Task: estimate the DFT-LDA result for AlN (wurtzite), Ca content 16.7% and Hf content 16.7% of cation sites ((0001) film biaxially strained by -1%, one Al₃₂Ca₈Hf₈N₄₈ SQS, P reversal in 48 f.u., lowest path found, path unconstrained) (remark: not checked against measurements).
Answer: switching barrier 44.1 meV per formula unit

Q: What does PBEsol ΔSCF on r2SCAN geometries give for a complex of antisite B on the N sublattice and a substitutional C impurity at the N site in h-BN (at the measured lattice, charge -1, atom: B with 3 B at 1.57 to 1.60 Å, part of the defect) (remark: such values missed their lab check, which had only other elements)?
A: The core-level B 1s binding-energy shift (relative to the perfect crystal) is -5.15 eV.

Task: estimate the LAK with a full core hole on r2SCAN geometries result for an O atom (neighbours Ga at 1.87 Å (which has 5 O), Ga at 1.92 Å (5 O), Ga at 2.06 Å (5 O), Ga at 2.14 Å (5 O)) in amorphous InGaZnO_x (In/Ga/Zn molar ratio 2/3/1) (sample 3, generated by quenching, no defect introduced, smeared by 1 eV, energy axis anchored to the peak position measured for ZnO) (remark: not checked against measurements; a learned potential made the glass).
Answer: peak cross-section of the O K-edge absorption (1st of 3 peaks) 1.24 Mb, peak cross-section of the O K-edge absorption (2nd of 3 peaks) 0.92 Mb and peak cross-section of the O K-edge absorption (3rd of 3 peaks) 0.88 Mb

Q: What does r2SCAN with HSE06 band edges give for a substitutional Rh impurity at the Al site in yttrium aluminum garnet (Y₃Al₅O₁₂) (Wyckoff 16a site, 6-fold coordinated by O, mean neighbour distance 1.92 Å) (remark: such peaks were too low in GaN)?
A: The emission peak if radiative (electron capture at charge +1) is 3.33 eV.

Q: What does PBE0-D3(BJ)//ωB97X-D3(BJ) give for the gas-phase dissociation Hf(SiH3)(NMe2)3 → Hf(NMe2)3 + SiH3 (remark: not checked against measurements)?
A: The bond dissociation energy at 0 K is 3.07 eV.

Q: What does ωB97M-V/C-PCM//B3LYP-D4 with no outer waters give for the half-cell reaction [GeF(OH)₅]²⁻(aq) + 2 H⁺(aq) + 2 e⁻ ⇌ [GeOF(OH)]²⁻(aq) + 3 H₂O in water (remark: the same calculation in ωB97M-V/SMD missed its lab check)?
A: The standard reduction potential vs SHE is -0.49 V.

Q: What does r2SCAN meta-GGA give for an In atom (with a share of the trapped electrons; neighbours O at 2.07, 2.27, 2.30 and 2.46 Å; nearest metal Zn at 2.55 Å; 1.92 Å from the defect) at an O vacancy holding one H (charge -1; as H on metal; the missing O was bonded to 2 In and 2 Zn; nearest metals Zn at 1.7 Å, In at 1.9 Å, Zn at 2.2 Å, In at 2.4 Å and Zn at 3.3 Å) in amorphous InGaZnO_x (In/Ga/Zn molar ratio 3/1/1) (remark: a learned potential made the glass; it may ionize in a larger cell; metals trap two of the electrons, and in HSE06 such forms are almost never as stable as charge +1)?
A: The gain of s electrons in the atom's sphere (relative to the same atom without the defect) is 0.20.

Q: What does r2SCAN+rVV10 give for tetragonal P42/nmc Hf₀.₅Zr₀.₅O₂ with La substituting 3.12% of the cation sites and H substituting 1.56% of the anion sites (zero external stress, random alloy modelled by one Zr₁₆Hf₁₅LaO₆₃H SQS)?
A: The mean Bader charge of La is 2.12 e, the mean Bader charge of Hf is 2.74 e, the mean Bader charge of Zr is 2.69 e, the mean Bader charge of O is -1.36 e and the mean Bader charge of H is -0.61 e.